According to PBE0-D3(BJ)//ωB97X-D3(BJ), the gas-phase dissociative ionization e⁻ + ZnEt(OEt) → Zn(OEt) + C2H5⁺ + 2 e⁻ (remark: not checked against measurements) has a thermodynamic threshold (T = 0 K) of 11.00 eV.
According to r2SCAN-D4//ωB97X-D3(BJ), dissociative ionization of gas-phase V(O)H$_2$ by electron impact to give V(O)H⁺ + H + 2e⁻ (remark: not checked against measurements) has a thermodynamic threshold (T = 0 K) of 10.67 eV.
At the ωB97M-V//ωB97X-D3(BJ) level, the gas-phase dissociative electron attachment e⁻ + MoCp(OMe)2 → MoCp(OMe)⁻ + OCH3 (remark: not checked against measurements) shows a thermodynamic threshold (T = 0 K) of 2.86 eV.
According to B2GP-PLYP-D3(BJ)//ωB97X-D3(BJ), dissociative ionization of gas-phase SiH$_3$Cl by electron impact to give SiH$_2$Cl⁺ + H + 2e⁻ (remark: not checked against measurements) has a thermodynamic threshold (T = 0 K) of 11.63 eV.
At the CCSD(T)//ωB97X-D3(BJ) level, the gas-phase dissociative electron attachment e⁻ + PhSH → Ph + SH⁻ (parent molecule: benzenethiol) (remark: not checked against measurements) shows a thermodynamic threshold (T = 0 K) of 1.46 eV.
According to CCSD(T)//ωB97X-D3(BJ), the gas-phase dissociative ionization e⁻ + SnH3(OMe) → SnH3 + OCH3⁺ (rearranged) + 2 e⁻ (remark: not checked against measurements) has a thermodynamic threshold (T = 0 K) of 10.50 eV.
According to r2SCAN-D4//ωB97X-D3(BJ), the gas-phase dissociative ionization e⁻ + Ta(NtBu)(OH)3 → Ta(OH)3 + NtBu⁺ (rearranged) + 2 e⁻ (remark: not checked against measurements) has a thermodynamic threshold (T = 0 K) of 11.86 eV.
At the B2GP-PLYP-D3(BJ)//ωB97X-D3(BJ) level, the gas-phase dissociative ionization e⁻ + TiCpCl → TiCl + Cp⁺ + 2 e⁻ (remark: not checked against measurements) shows a thermodynamic threshold (T = 0 K) of 12.90 eV.
At the PBE0-D3(BJ)//ωB97X-D3(BJ) level, the gas-phase ion-pair formation e⁻ + CrO2H2 → CrO2H⁺ (rearranged) + H⁻ + e⁻ (remark: not checked against measurements; the double hybrid and the other functionals disagree) shows a thermodynamic threshold (T = 0 K) of 8.51 eV.
At the ωB97M-V//ωB97X-D3(BJ) level, the gas-phase dissociative electron attachment e⁻ + AlMe(NMe2)2 → Al(NMe2)2 + CH3⁻ (remark: not checked against measurements) shows a thermodynamic threshold (T = 0 K) of 3.69 eV.
At the PBE0-D3(BJ)//ωB97X-D3(BJ) level, the gas-phase dissociative electron attachment e⁻ + GaMe2(OPh) → GaMe2 + OPh⁻ (remark: not checked against measurements) shows a thermodynamic threshold (T = 0 K) of 1.18 eV.
At the r2SCAN-D4//ωB97X-D3(BJ) level, the appearance of Br⁺ from gaseous BBr$_2$I under electron impact (co-products: BBrI + 2 e⁻) (remark: not checked against measurements) shows a thermodynamic threshold (T = 0 K) of 15.90 eV.
At the PBE0-D3(BJ)//ωB97X-D3(BJ) level, the appearance of F⁺ from gaseous BF$_3$(OH$_2$) under electron impact (co-products: BF$_2$(OH$_2$) + 2 e⁻) (remark: not checked against measurements) shows a thermodynamic threshold (T = 0 K) of 24.59 eV.
At the B2GP-PLYP-D3(BJ)//ωB97X-D3(BJ) level, the gas-phase dissociative electron attachment e⁻ + IrMe(CO)4 → Ir(CO)4 + CH3⁻ (remark: not checked against measurements) shows a thermodynamic threshold (T = 0 K) of 2.42 eV.
According to r2SCAN-D4//ωB97X-D3(BJ), the gas-phase dissociative electron attachment e⁻ + HfCl(OMe)2 → HfCl(OMe)⁻ + OCH3 (remark: not checked against measurements) has a thermodynamic threshold (T = 0 K) of 4.39 eV.
At the r2SCAN-D4//ωB97X-D3(BJ) level, the gas-phase dissociative electron attachment e⁻ + MoCl(NCMe) → MoCl⁻ + MeCN (NCMe: acetonitrile) (remark: not checked against measurements; a ground state's spin is unsure) shows a thermodynamic threshold (T = 0 K) of 0.35 eV.
According to r2SCAN-D4//ωB97X-D3(BJ), the gas-phase DEA reaction CHF$_2$CF$_2$ + e⁻ → CHF$_2$CF + F⁻ (parent molecule: 1,1,2,2-tetrafluoroethyl radical) (remark: not checked against measurements) has a thermodynamic threshold (T = 0 K) of 1.86 eV.
According to ωB97M-V//ωB97X-D3(BJ), the gas-phase ion-pair formation e⁻ + BiMe2 → BiMe⁺ + CH3⁻ + e⁻ (remark: not checked against measurements) has a thermodynamic threshold (T = 0 K) of 9.16 eV.
According to r2SCAN-D4//ωB97X-D3(BJ), the gas-phase ion-pair formation e⁻ + CuH(acac) → Cu(acac)⁺ + H⁻ + e⁻ (acac: acetylacetonato) (remark: not checked against measurements) has a thermodynamic threshold (T = 0 K) of 8.83 eV.
According to PBE0-D3(BJ)//ωB97X-D3(BJ), the gas-phase dissociative electron attachment e⁻ + Ta(O)Me3 → TaMe3⁻ + O (remark: not checked against measurements; a ground state's spin is unsure) has a thermodynamic threshold (T = 0 K) of 8.29 eV.
At the PBE0-D3(BJ)//ωB97X-D3(BJ) level, the gas-phase dissociative electron attachment e⁻ + FeI2(CO) → FeI2⁻ + CO (remark: not checked against measurements) shows a thermodynamic threshold (T = 0 K) of -1.58 eV.
At the ωB97M-V//ωB97X-D3(BJ) level, the gas-phase ion-pair dissociation e⁻ + BOBr → BBr⁺ + O⁻ + e⁻ (remark: not checked against measurements) shows a thermodynamic threshold (T = 0 K) of 16.53 eV.
At the B2GP-PLYP-D3(BJ)//ωB97X-D3(BJ) level, the gas-phase ion-pair formation e⁻ + Sb2 → Sb⁺ + Sb⁻ + e⁻ (parent molecule: diantimony) (remark: not checked against measurements; an atom's spin-orbit lowering may be too small) shows a thermodynamic threshold (T = 0 K) of 10.59 eV.
According to r2SCAN-D4//ωB97X-D3(BJ), the gas-phase dissociative electron attachment e⁻ + In(SiH3)2 → In(SiH3)⁻ + SiH3 (remark: not checked against measurements) has a thermodynamic threshold (T = 0 K) of 0.41 eV.